DFT results

## pristine TiN(100), reaction [C4H9S]* + Hf(NMe2)4 → NMe2* + [C4H9S]Hf(NMe2)3 (Hf(NMe2)4 = tetrakis(dimethylamido)hafnium) at a full inhibitor layer of butanethiol (bound by BuSH → C4H9S* + ½ H2; 5.6 per nm²), less one molecule per cell,, supercell area 1.78 nm², p$_{gas}$ = 10 Pa
transition-state theory on rev-vdW-DF2//r2SCAN+rVV10 results
remark: not checked against measurements; from a constrained structure, not a true saddle; the reference layer relaxed to a lower form; with estimated vibrations
log10 of the reaction probability per collision (250 °C): -41.4